DFT-PBEsol predicts that GePb₂Sn in No. 166 has an average DOS within approximately ±0.4 eV of the Fermi level of 0.227 states/eV per atom.

DFT (LDA) predicts that AuCo₄Ti in No. 216 (remark: doubtful: it includes the strain energy of another functional's geometry) has an E_form of -0.15 eV atom⁻¹.

r2SCAN+SOC gives CCuV₂ in No. 166 a calculated Eg of 0.00 eV.

DFT-r2SCAN predicts that GeSi in No. 164 (+0.75% biaxial strain in the (0001) plane) has an E_strained − E_unstrained of 1.478 meV atom⁻¹ and an avg. in-plane stress (+ = tension) of 1.591 GPa.

DFT-r2SCAN predicts that Rh5Ni in P4/mmm has a length of lattice vector a of 2.678 angstrom, a unit-cell parameter c of 11.04 angstrom, a density of 12.01 g/cm3, a mean NN distance of 2.617 angstrom and a mean bond length at the Ni site for 12-fold coordination of 2.596 angstrom.

As measured, unstrained SnS2 (CdI2 type, P-3m1) has a smallest direct gap of 2.88 eV (single crystal, forbidden direct transitions, optical absorption). DFT (LDA) gives stannic sulfide in No. 227 (-3.6% uniaxial strain along [001], other dimensions held) a calculated smallest direct gap of 0.817 eV.

RS-DDH predicts that AlBAs2 in P-4m2 (-1.5% biaxial strain in the (001) plane) has a calculated Eg of 1.04 eV.

PBEsol+DMFT predicts that MnNb₅ in No. 123 has a largest screened d-shell local moment in the paramagnetic phase of 0.321 μB, a largest unscreened (instantaneous) d-shell local moment of 2.002 μB and a quasiparticle mass enhancement 1/Z of 1.175.

HSE06+D3 predicts that AlS in P63/mmc has a cell volume per atom of 22.1 Å3/atom.

WC predicts that Nb3Ta2Mo2 in R-3m has an average DOS within approximately ±0.2 eV of the Fermi level of 0.955 states/eV per atom.

DFT (LDA) gives AuBaGe₂Si in No. 107 an E_form of -0.53 eV atom⁻¹.

DFT-PBEsol gives B4N2PAs in R3m (-1.5% uniaxial strain along [0001], other dimensions held) a calculated Eg of 0.00 eV.

DFT (LDA) predicts that N₃NbVZr in No. 182 has an average DOS within approximately ±0.4 eV of the Fermi level of 0.484 states/eV per atom and a max. atomic spin moment ms of 0.000 μB.

PET-OMAD-S+D3(BJ) (machine-learned potential) gives Ag2ZnSnS4 in I-42m (remark: without LO-TO splitting) a maximum zone-center phonon frequency (no LO-TO splitting) of 344 cm^-1.

HISS gives CCo₃Pd in No. 221 an average DOS within approximately ±0.2 eV of the Fermi level of 0.301 states/eV per atom, an electron spin polarization in an energy window around EF of -57.23 % and a max. atomic spin moment ms of 2.231 μB.

DFT-PBEsol predicts that barium hexafluoroplumbate(IV) in No. 166 (remark: without LO-TO splitting) has a maximum zone-center phonon frequency (no LO-TO splitting) of 512 cm^-1.

DFT-r2SCAN gives AlCoNbNi in No. 216 (at 6 GPa) a cell volume per atom of 12.9 Å3/atom.

DFT-PBEsol predicts that Cr3Co6InGa2 in Immm has a cell volume per atom of 11.7 Å3/atom.

SevenNet-0 (machine-learned potential) predicts that AuLiMoO₄ in No. 82 (remark: without LO-TO splitting) has a maximum zone-center phonon frequency (no LO-TO splitting) of 784 cm^-1.

optPBE-vdW gives rock-salt zirconium(III) nitride (+2.25% shear strain between [001] and [110]) an average DOS within approximately ±0.2 eV of the Fermi level of 0.343 states/eV per atom, a mean Fermi velocity ⟨vF⟩ of 9.790 10⁵ m/s, an E_strained − E_unstrained of 1.869 meV atom⁻¹ and a shearing stress of 2.342 GPa.

rSCAN predicts that AgS₂Y in No. 5 (remark: doubtful: it includes the strain energy of another functional's geometry) has an E_form of -1.58 eV atom⁻¹.

HSE12s gives Ge₂Ir₂MgY in No. 164 a cell volume per atom of 17.3 Å3/atom.

DFT-PBEsol gives Ni6Ga4AlIn in I4/mmm a cell volume per atom of 12.4 Å3/atom.

DFT-HSE06 predicts that cubic Laves phase CaRh₂ has an average DOS within approximately ±0.2 eV of the Fermi level of 0.717 states/eV per atom.